Calculations on monoclinic Ag₃AuCd₂Ge₂S₄Se₄ (C2) with DFT (r2SCAN) yield a hole eff. mass (directional harmonic avg.) of 0.767 m_0.
Calculations on orthorhombic Cu₄CdHgCl₈ (Amm2) with r2SCAN+D3(BJ) yield a hole eff. mass (directional harmonic avg.) of 1.432 m_0.
Calculations on triclinic NiTa₂Cl₁₂ (P-1) with r2SCAN+rVV10 (remark: doubtful) yield a hole eff. mass (directional harmonic avg.) of 3.659 m_0.
Calculations on La2C2N4O (C2/c) with DFT (r2SCAN) (remark: doubtful) yield a hole eff. mass (directional harmonic avg.) of 1.673 m_0.
Calculations on 6H-ZnS (P63mc) (-3% uniaxial strain along [11-20]) with DFT (r2SCAN) yield a hole eff. mass (directional harmonic avg.) of 0.476 m_0, an E_strain of 5.553 meV/atom and a uniaxial stress (tension positive) of -3.072 GPa. In the lab, unstrained ZnS (phase not stated) shows a hole mass of 0.59 m_e.
Calculations on TaS2H (R3m) with rVV10 yield a hole eff. mass (directional harmonic avg.) of 0.939 m_0.
Calculations on monoclinic RbKLiAs (P2₁/m) with DFT-PBEsol (remark: doubtful) yield a hole eff. mass (directional harmonic avg.) of 3.301 m_0.
With DFT (r2SCAN), we obtain for rhombohedral ordered In₀.₂₅Sc₀.₇₅N (R3m) (+3.6% (0001) biaxial strain, out-of-plane dimension fixed) a hole eff. mass (directional harmonic avg.) of 0.649 m_0, an E_strain of 37.55 meV/atom and a half-trace of the in-plane stress tensor (compression negative) of 10.75 GPa.
With TM, we obtain for tetragonal Tl₂SeCl₄Br₂ (I4/mmm) (biaxially strained by -1.5% in the (001) plane) a hole eff. mass (directional harmonic avg.) of 6.899 m_0.
With DFT (LDA), we obtain for rhombohedral LaTlTe₂ (R-3m) a hole eff. mass (directional harmonic avg.) of 0.233 m_0.
With DFT (r2SCAN), we obtain for monoclinic B₆As₅Sb (Pm) (biaxially strained by -1% in the (100) plane) a hole eff. mass (directional harmonic avg.) of 0.227 m_0, an E_strain of 3.201 meV/atom and a half-trace of the in-plane stress tensor (compression negative) of -3.544 GPa.
Calculations on BaSr3SeTe3 (Amm2) (+1% biaxial strain in the (010) plane) with GLLB-SC yield a hole eff. mass (directional harmonic avg.) of 0.481 m_0.
With TM, we obtain for tetragonal AgBiTe₂ (I-42d) a hole eff. mass (directional harmonic avg.) of 0.705 m_0.
With mTASK, we obtain for monoclinic YAgSSe (P2₁) (8 GPa) a hole eff. mass (directional harmonic avg.) of 0.494 m_0.
With DFT (r2SCAN), we obtain for monoclinic ScTaO₄ (P2₁) (under +4.5% shear between [100] and [010]) (remark: doubtful) a hole eff. mass (directional harmonic avg.) of 3.359 m_0.
Calculations on MgIn2SiO6 (R-3) with optB88-vdW yield a hole eff. mass (directional harmonic avg.) of 2.055 m_0.
With r2SCAN+D3(BJ), we obtain for C9H3Cl2NO2S (C2/c) (at 3 GPa) (remark: doubtful) a hole eff. mass (directional harmonic avg.) of 3.716 m_0.
Calculations on rhombohedral H₄SnNBr₃ (R3) with LAK yield a hole eff. mass (directional harmonic avg.) of 0.484 m_0.
With hybrid DFT (HSE06), we obtain for Mg3HgSe4 (Pmm2) (on the lattice of Cd3HgSe4) (remark: doubtful) a hole eff. mass (directional harmonic avg.) of 0.712 m_0.
With DFT-PBEsol, we obtain for Ruddlesden-Popper Ba₂ZrO₄ (under +1.5% shear between [001] and [100]) (remark: doubtful) a hole eff. mass (directional harmonic avg.) of 1.517 m_0.
Calculations on In2Al4P5Sb (P3m1) with DFT-PBEsol (remark: doubtful: the gap is so narrow that the bands may be inverted) yield a hole eff. mass (directional harmonic avg.) of 0.273 m_0.
With AK13, we obtain for tetragonal Ca₂Sr₂SiGe (P-4m2) (remark: doubtful) a hole eff. mass (directional harmonic avg.) of 1.124 m_0.
Calculations on triclinic NaC₉H₇O₇ (P-1) (-0.5% uniaxial deformation along [001]) with TASK (remark: doubtful) yield a hole eff. mass (directional harmonic avg.) of 3.011 m_0.
With DFT-PBEsol, we obtain for monoclinic K₄Ag₃AuZr₂S₈ (C2) (+1.6% uniaxial deformation along [001]) (remark: doubtful) a hole eff. mass (directional harmonic avg.) of 0.758 m_0.
Calculations on monoclinic C₂H₆Hg (P2₁/c) (under +3.38% shear between [001] and [010]) with r2SCAN+D3(BJ)-ATM (remark: doubtful) yield a hole eff. mass (directional harmonic avg.) of 1.280 m_0.
Calculations on trigonal Li₂Ti₇Nb₆O₃₀ (P3) (-3% uniaxial deformation along [1-100]) with SCAN+rVV10 (remark: doubtful) yield a hole eff. mass (directional harmonic avg.) of 3.241 m_0.
With DFT (LDA), we obtain for rhombohedral Pb₃CdS₂Se₂ (R3m) a hole eff. mass (directional harmonic avg.) of 0.294 m_0.
Calculations on triclinic N (P-1) (+0.75% uniaxial deformation along [010]) with rev-vdW-DF2 (remark: doubtful) yield a hole eff. mass (directional harmonic avg.) of 5.072 m_0.
With hybrid DFT (HSE06), we obtain for CuIn2SbSe2 (I-4m2) (remark: doubtful: the gap is so narrow that the bands may be inverted) a hole eff. mass (directional harmonic avg.) of 0.106 m_0.
Calculations on monoclinic Sr₂Bi₂O₂S₃ (C2/m) with EV93 yield a hole eff. mass (directional harmonic avg.) of 0.602 m_0.
With r2SCAN+rVV10, we obtain for rhombohedral SbN₉ (R-3) (remark: doubtful) a hole eff. mass (directional harmonic avg.) of 1.618 m_0.
With DFT (r2SCAN), we obtain for orthorhombic ZrGeSiN₄ (Imma) (remark: doubtful) a hole eff. mass (directional harmonic avg.) of 0.741 m_0.